[rev-vdW-DF2] MoO2Cl2 on the (110) surface of molybdenum precovered with 8.0 chlorine atoms per nm², 1.12 nm² cell (remark: a rough estimate, and no saddle; the path's top lies elsewhere): penetration barrier through the adlayer, relative to the gas-phase molecule = 0.12 eV
[r2SCAN on r2SCAN+rVV10 geometries] (2×2)-O/Ru(0001) (0.25 ML, hcp hollow), intact adsorbed AlH3(NMe3), coverage 0.99 per nm² (remark: at best metastable, as a reacted form is lower): work function (WF) of the surface with the adsorbed species = 4.11 eV
[HSE06 on r2SCAN geometries] zinc monosulfide (space group F-43m, #216), glide on (110) with slip vector 1/2[1-10] (remark: not checked against measurements): unstable SFE with both in-plane and out-of-plane relaxation = 935 mJ/m²
[binary-encounter-Bethe (BEB) theory on Hartree-Fock orbitals with an ωB97M-V threshold] gaseous SiCl2(PMe3), name: dichloro(trimethylphosphine)silicon (remark: not checked against measurements): electron-impact TICS at 8 eV = 0.0599 Å², electron-impact TICS at 10 eV = 0.768 Å², electron-impact TICS at 12 eV = 1.60 Å², electron-impact TICS at 15 eV = 3.93 Å², electron-impact TICS at 20 eV = 8.77 Å², electron-impact TICS at 30 eV = 15.6 Å²